Q: What does HSE06 on r2SCAN geometries give for an O atom (neighbours Ga at 1.79 Å (which has 3 O), In at 2.08 Å (5 O), In at 2.13 Å (6 O); 3.31 Å from the defect) at an O vacancy holding one H (charge 0; as H on metal; the missing O was bonded to 1 In, 1 Ga and 2 Zn; nearest metals Ga at 2.0 Å, In at 2.1 Å, Zn at 2.1 Å, Ga at 2.9 Å and Zn at 3.3 Å) in amorphous InGaZnO4 quenched at 3 K/ps (remark: a learned potential made the glass; this form is never the stable one in HSE06)?
A: The s-projected atomic spin population (PAW sphere) is 0.004 electrons and the np↑ − np↓ within the atomic PAW sphere is 0.047 electrons.

Task: estimate the HSE06 on r2SCAN geometries result for an In atom (neighbours O at 2.05, 2.05, 2.14, 2.19 and 2.35 Å; nearest metal Zn at 2.84 Å; 4.97 Å from the defect) at an O vacancy with one H 3.9 Å away (charge 0; as H on metal; the missing O was bonded to 1 In and 3 Zn; the metals nearest to the vacant site are In at 1.9 Å, Zn at 1.9 Å, In at 2.4 Å, In at 2.6 Å and Zn at 3.2 Å) in amorphous InZnO_x (In/Zn = 1/2) (remark: a learned potential made the glass; it may ionize in a larger cell; this form is never the stable one in HSE06).
Answer: s-projected atomic spin population (PAW sphere) 0.001 electrons, np↑ − np↓ within the atomic PAW sphere 0.001 electrons and local d spin magnetization in the PAW sphere 0.000 electrons

Task: estimate the LAK on r2SCAN geometries result for an In atom (neighbours O at 2.08, 2.10 and 2.14 Å; nearest metal Zn at 2.96 Å; 3.41 Å from the defect) with the most spin in its sphere at an O vacancy holding one H (charge 0; as H on metal; the missing O was bonded to 4 Zn; nearest metals Zn at 1.8 Å, Zn at 2.2 Å, Zn at 2.8 Å, Zn at 2.9 Å and In at 3.4 Å) in amorphous oxide with a metal composition of In:Ga:Zn = 1:3:6 (remark: a learned potential made the glass; it may ionize in a larger cell; this form is never the stable one in HSE06).
Answer: s-projected atomic spin population (PAW sphere) 0.211 electrons, np↑ − np↓ within the atomic PAW sphere 0.058 electrons and local d spin magnetization in the PAW sphere -0.003 electrons

Task: estimate the LAK on r2SCAN geometries result for an H atom (neighbours Ga at 1.62 Å (which has 3 O), Zn at 1.88 Å (3 O); nearest O at 2.55 and 2.72 Å) at an O vacancy holding one H (charge 0; as H on metal; the missing O was bonded to 2 Ga and 1 Zn; nearest metals Ga at 1.7 Å, Ga at 1.9 Å, Zn at 2.0 Å, Zn at 3.1 Å and Ga at 3.3 Å) in amorphous Ga-Zn oxide (Ga:Zn = 2:1) (remark: a learned potential made the glass; it may ionize in a larger cell; this form is never the stable one in HSE06).
Answer: s-projected atomic spin population (PAW sphere) 0.024 electrons

Q: What does r2SCAN give for an O atom (neighbours Ga at 1.79 Å (which has 4 O), Zn at 1.96 Å (4 O), Zn at 1.98 Å (3 O); 2.68 Å from the defect) at an O vacancy holding one H (charge 0; as H on metal; the missing O was bonded to 1 Ga and 3 Zn; nearest metals Zn at 1.9 Å, Zn at 2.1 Å, Ga at 2.1 Å, Zn at 3.0 Å and Ga at 3.3 Å) in amorphous GaZnO_x (Ga/Zn = 1/1) (remark: a learned potential made the glass; the structure isn't a minimum in HSE06; it may ionize in a larger cell; this form is never the stable one in HSE06)?
A: The s-projected atomic spin population (PAW sphere) is 0.004 electrons and the np↑ − np↓ within the atomic PAW sphere is 0.019 electrons.

Task: estimate the LAK on r2SCAN geometries result for a Ga atom (neighbours O at 1.80, 1.81 and 1.86 Å; nearest metal Ga at 2.62 Å; 1.92 Å from the defect) with the most spin in its sphere at an O vacancy holding one H (charge 0; as H on metal; the missing O was bonded to 2 Ga and 1 Zn; nearest metals Ga at 1.6 Å, Ga at 1.9 Å, Zn at 2.3 Å, Ga at 3.0 Å and Ga at 3.3 Å) in amorphous GaZnO_x (Ga/Zn = 5/1) (remark: a learned potential made the glass; this form is never the stable one in HSE06).
Answer: s-projected atomic spin population (PAW sphere) 0.078 electrons, np↑ − np↓ within the atomic PAW sphere 0.107 electrons and local d spin magnetization in the PAW sphere 0.012 electrons

Q: What does LAK on r2SCAN geometries give for a Ga atom (neighbours O at 1.86, 1.91, 1.91 and 1.92 Å; nearest metal Ga at 2.82 Å; 1.78 Å from the defect) at an O vacancy with one H 2.9 Å away (charge 0; as H on metal; the missing O was bonded to 3 Ga; the metals nearest to the vacant site are Ga at 1.4 Å, Ga at 1.8 Å, Ga at 2.6 Å, Ga at 3.4 Å and Ga at 3.5 Å) in non-crystalline Ga2O3 (remark: a learned potential made the glass; this form is never the stable one in HSE06)?
A: The s-projected atomic spin population (PAW sphere) is 0.017 electrons, the np↑ − np↓ within the atomic PAW sphere is 0.030 electrons and the local d spin magnetization in the PAW sphere is 0.019 electrons.

Task: estimate the LAK on r2SCAN geometries result for an In atom (neighbours O at 2.13, 2.14, 2.17, 2.20, 2.24 and 2.62 Å; nearest metal Ga at 3.01 Å; 4.86 Å from the defect) at an O vacancy holding one H (charge 0; as H on metal; the missing O was bonded to 2 In and 2 Ga; nearest metals Ga at 1.9 Å, Ga at 2.1 Å, In at 2.2 Å, In at 2.6 Å and Ga at 3.4 Å) in amorphous InGaO_x (In/Ga = 2/1) (remark: a learned potential made the glass; the structure isn't a minimum in HSE06; it may ionize in a larger cell; this form is never the stable one in HSE06).
Answer: s-projected atomic spin population (PAW sphere) 0.005 electrons, np↑ − np↓ within the atomic PAW sphere 0.003 electrons and local d spin magnetization in the PAW sphere 0.000 electrons